[DFT-PBEsol] CuGaTeSe in Cc: transverse elastic wave velocity in the polycrystal = 2.199 km s⁻¹, Debye temperature from elastic wave velocities = 253.4 K